La2Sr3Te2O12 [P21/c] was studied in r²SCAN, where its ρ equals 5.70 g/cm3, its energy relative to competing phases equals 30 meV/atom and its cohesive energy per atom equals 5.35 eV/atom.
Within r²SCAN, Fe4Re3WP4(110) surface [Pmc21] (non-spin-polarized) is found to have a specific surface energy of 2.67 J/m².
AuPdFe2 [Pmma] was studied in r²SCAN, where its magnetic moment equals 1.59 μB per atom.
Zn12As7Te2 [P1] was studied in r²SCAN, where its bulk modulus equals 58 GPa.
Within r2SCAN+U+rVV10, Cu(NO3)2 [R-3] is found to have a formation enthalpy of -0.44 eV/atom. Measurements on Cu(NO3)2 (phase not stated) find a formation enthalpy of -73.4 kcal/mol (298 K).
Within r²SCAN, CaThP2O8 [I-4m2] is found to have a magnetic moment of 0.00 μB per atom.
Within r²SCAN, Bi4NiMn4 [P-1] is found to have an atomic volume of 22.4 Å^3/atom.
Ba24IrSb7B8O24(10-11) surface [P-3m1] was studied in r²SCAN, where its specific surface energy equals 0.67 J/m².
Hf4Ge2N3 [P-3m1] was studied in r²SCAN, where its bulk modulus equals 186 GPa.
Within HSEsol, ordered GeTe0.5Se0.5 [R3m] is found to have a calculated direct band gap of 0.79 eV, a calculated band gap including spin-orbit coupling of 0.55 eV, a ρ of 5.99 g/cm3 and an energy relative to competing phases of 42 meV/atom.
Within r2SCAN+rVV10, LiAgZnSnTe4 [I-4] is found to have a modulus of rigidity (G) of 14 GPa and an elastic modulus of 37 GPa.
La3Ni [Pnma] was studied in r2SCAN, harmonic, where its frequency of the lowest-lying optic mode at the Brillouin-zone centre (r²SCAN, imaginary taken as negative) equals 31 cm^-1, its largest vibrational wavenumber at the Brillouin-zone centre (r2SCAN, LO shift omitted) equals 134 cm^-1, its DFT (r2SCAN) frequency of the lowest-lying period-doubling lattice mode (imaginary taken as negative) equals 20 cm^-1, its max. imag. phonon freq. (r2SCAN, listed as negative, 0 if none) equals 0 cm^-1, its highest phonon frequency calculated with r2SCAN equals 134 cm^-1 and its mean vibrational frequency from the r²SCAN functional equals 74 cm^-1.
Within r²SCAN, AlPtLa [Pnma] is found to have an average energy of a set of vacancies of 1.35 eV.
Within r²SCAN, GaMgY4Si2 [I4/mcm] (remark: the magnetic order is undecided) is found to have a maximum local magnetic moment of 0.04 μ_B, a saturation magnetisation μ_0M_s of 0.03 T, a spin polarization ratio at the Fermi energy (absolute value) of 5 % and an energy change from FM to the most stable non-FM ordering of 0.0 meV per magnetic atom.
Pd2KGe [P63/mmc] was studied in r²SCAN, where its atomic volume equals 23.8 Å^3/atom.
Ga3IrCa2(10-10) surface [P63/mmc] was studied in RPBE, where its DFT-RPBE adsorption energy E_ads of C equals 3.03 eV.